First-principles data

| compound | symmetry | functional | contrast for dense lines and spaces on the mask [%] | best focus (BF) difference between two pitches on the photomask [nm] |
|---|---|---|---|---|
| BiHf | #63 | Meep, on r2SCAN | 91.6 | 10.3 |
| CoFe8 | #139 | Meep, on r2SCAN | 94.3 | 16.2 |
| As2CaGdPd2 | #194 | Meep, on r2SCAN | 96.9 | 6.6 |
| Ba2Cu3Ge5 | #72 | Meep, on r2SCAN | 92.7 | 11.1 |
| CoPd3Sc4 | #229 | Meep, on r2SCAN | 92.9 | 10.3 |
| TiVW2 | #71 | Meep, on r2SCAN | 90.8 | 14.1 |
| CaCoN | #131 | Meep, on r2SCAN with the gap of HSE06 | 97.7 | 7.2 |
| BiCsHg3 | #63 | Meep, on r2SCAN+rVV10 | 95.1 | 16.8 |
| BiCaMg | #62 | Meep, on r2SCAN+rVV10 | 93.4 | 15.5 |
| CoGa3V12 | #47 | Meep, on r2SCAN | 92.9 | 10.9 |
| Fe2NNb4 | #227 | Meep, on r2SCAN | 92.5 | 10.2 |
| YPd2O4 | I41/a | Meep, on r2SCAN | 100 | 8.7 |
| B2 PtSc | - | Meep, on r2SCAN | 92.1 | 9.1 |
| Cs3O4Os | #139 | Meep, on r2SCAN with the gap of HSE06 | 98.2 | 6.3 |
| HoPtSb | #216 | Meep, on r2SCAN+rVV10 with the gap of HSE06 | 96.6 | 5.3 |
| CoFe5 | #65 | Meep, on r2SCAN | 93.9 | 15.9 |
| Dy6Mn23 | #225 | Meep, on r2SCAN | 94.5 | 10.2 |
| AsNd5Te4 | #139 | Meep, on r2SCAN+rVV10 | 94.2 | 7.0 |
| CuAl2-type BFe2 | - | Meep, on r2SCAN | 94.9 | 7.4 |
| Li2N6NbTi3 | #12 | Meep, on r2SCAN | 97.2 | 5.2 |
| Ge3Pb | #115 | Meep, on r2SCAN | 92.2 | 15.6 |
| FeSn2Zr6 | #189 | Meep, on r2SCAN | 93.9 | 8.3 |
| CaSc4O6 | Cmcm | Meep, on r2SCAN | 99.9 | 13.3 |
| BaO4Pd2 | #88 | Meep, on r2SCAN | 100 | 9.1 |